DFT results

[optPBE-vdW] tetragonal IrNi4(110) slab (I4/m, #87), film thickness 11.9 Å: electron work function = 4.78 eV
[r2SCAN+SOC] Hf3TiIn (Cmcm), (001) surface, 6.5 Å film: electron work function = 3.94 eV
[SOGGA] orthorhombic IrGe(100) slab (Pnma, #62), film thickness 11.1 Å: electron work function = 4.78 eV
[DFT-PBEsol] Mg3Zn2In, (110) film, about 9 Å thick (on the ordered crystal's own axes), with Li for the outermost Mg: electron work function = 3.67 eV
[DFT (LDA)] tetragonal CaTi2Ga4(100) slab (I4/mmm, #139), film thickness 3.4 Å: electron work function = 4.60 eV
[DFT (r2SCAN)] TaAuAg, film, in (110) orientation,, thickness ≈ 8 Å: electron work function = 4.44 eV
[hybrid DFT (HSE06)] tetragonal PtNi2Ga(100) slab (I-4m2, #119), film thickness 5.6 Å: electron work function = 4.87 eV
[DFT-PBEsol] Ti4IrCu (P4/mmm), (110) surface, 4.2 Å film: electron work function = 4.11 eV
[DFT-PBEsol] Sc5Cu4Al, film, in (101) orientation,, roughly 13 Å in thickness, a {510} face of the cubic parent, outermost copper substituted with silver: electron work function = 3.67 eV
[DFT-PBEsol] V2W5, film, in (001) orientation,, roughly 14 Å in thickness, a {310} face of the cubic parent, outermost tungsten substituted with chromium: electron work function = 3.98 eV
[hybrid DFT (HSE06)] hexagonal Fe3Ge(10-10) slab, film thickness 4.4 Å: electron work function = 4.74 eV
[SOGGA] NaMoF6 (Fm-3m), (001) surface, 12.6 Å film: electron work function = 5.27 eV
[DFT (r2SCAN)] orthorhombic La2Ir2Cu(100) slab (Immm, #71), film thickness 6.4 Å: electron work function = 2.93 eV
[hybrid DFT (HSE06)] rhombohedral LaScP2(10-10) slab (R-3m, #166), film thickness 11.5 Å: electron work function = 2.96 eV
[DFT-PBEsol] ScNiC2 (P4/nmm), (100) surface, 6.7 Å film: electron work function = 3.90 eV
[DFT-PBEsol] palladium(IV) fluoride, Co(Pd) in a sheet, site fraction 1/4 (remark: doubtful): electron work function = 8.96 eV
[DFT-PBEsol] Mg2ZrTi (P4mm), (110) surface, 4.2 Å film: electron work function = 3.55 eV
[r2SCAN+D3(BJ)-ATM] monoclinic Sc6Sb5Se(010) slab (C2/m, #12), film thickness 18.3 Å: electron work function = 4.18 eV
[AM05] monoclinic Sc2Ni2Si(010) slab (C2/c, #15), film thickness 10.0 Å: electron work function = 3.04 eV
[r2SCAN+SOC] tetragonal HfZrBi(110) slab (I4mm, #107), film thickness 10.6 Å: electron work function = 3.77 eV
[hybrid DFT (HSE06)] tetragonal ordered Ta0.875Nb0.125(100) slab (I4/mmm, #139), film thickness 7.0 Å: electron work function = 4.94 eV
[DFT (r2SCAN)] TiIrAl2, (100) film, about 8 Å thick: electron work function = 4.36 eV
[hybrid DFT (HSE06)] InAu2Sb (P4/mmm), (110) surface, 5.6 Å film: electron work function = 4.35 eV
[DFT (r2SCAN)] orthorhombic BaIrIn2(110) slab (Cmcm, #63), film thickness 8.2 Å: electron work function = 3.79 eV